{"formula": "L12 TiCo3", "sg": "Pm-3m", "case": "Li substituting for Ti, 1 in 8", "xc": "DFT (r2SCAN)", "remark": "doubtful", "lattice constant a [Å]": 3.585, "mean distance from the doped site to its 12 nearest neighbours [Å]": 2.505, "change in volume per atom [%]": -0.136}
{"formula": "Hf₂CuGe₂", "sg": "C2/m", "xc": "DFT (r2SCAN)", "lattice constant a [Å]": 10.09, "lattice constant b [Å]": 3.845, "lattice constant c [Å]": 9.662, "density [g/cm³]": 11.25, "mean distance to the nearest neighbour [Å]": 2.522, "β of the conventional cell [°]": 117.0}
{"formula": "FePd₄Pt₄", "sg": "C2/m", "xc": "TASK", "density of states within about 0.4 eV of the Fermi level [states/eV per atom]": 0.924, "spin polarisation near the Fermi level [%]": -19.21, "largest spin moment on one atom [μB]": 3.645}
{"formula": "SrSnF₆", "sg": "Fm-3m", "xc": "DFT-LDA", "electron effective mass [electron masses]": 0.69}
{"formula": "Hg₂SiTe₄", "sg": "I-42m", "xc": "DFT (PBEsol)", "bulk modulus [GPa]": 26}
{"formula": "BaMo6Te8", "sg": "R-3", "case": "neutral Te vacancy (4-fold site), 30-atom cell, from the pure elements", "xc": "hybrid DFT (HSE06)", "remark": "doubtful: it includes the strain energy of another functional's geometry", "formation energy [eV]": 2.8}
{"formula": "Sr₃Fe₂GaO₉", "sg": "P-3m1", "case": "vanadium replacing iron, substituted fraction x = 1/6", "xc": "DFT (r2SCAN)", "density of states within about 0.4 eV of the Fermi level [states/eV per atom]": 0.107, "spin polarisation near the Fermi level [%]": 64.32, "net spin moment of the cell [μB]": 18, "largest spin moment on one atom [μB]": 3.235}
{"formula": "Sc2Pd2Ge", "sg": "C2/c", "xc": "AM05", "density of states within about 0.2 eV of the Fermi level [states/eV per atom]": 0.508}
{"formula": "Pt₃Sn₂", "sg": "Pnma", "case": "(1 1 0) facet, d_slab = 8.9 Å", "xc": "DFT (PBEsol)", "density of states within about 0.2 eV of the Fermi level [states/eV per atom]": 0.558}
{"formula": "LaY₂Cu", "sg": "P4/mmm", "case": "(1 1 0) facet, d_slab = 4.9 Å", "xc": "vdW-DF-C09", "density of states within about 0.2 eV of the Fermi level [states/eV per atom]": 1.110}
{"formula": "MgZnGeSiAs4", "sg": "I-4", "xc": "hybrid DFT (HSE06)", "volume [Å³ per atom]": 23}
{"formula": "Be₂H₄BNO₃F₂", "sg": "R3", "case": "germanium replacing boron (Ge_B), substituted fraction x = 1/4", "xc": "r2SCAN-L", "net spin moment of the cell [μB]": 1, "largest spin moment on one atom [μB]": 0.340}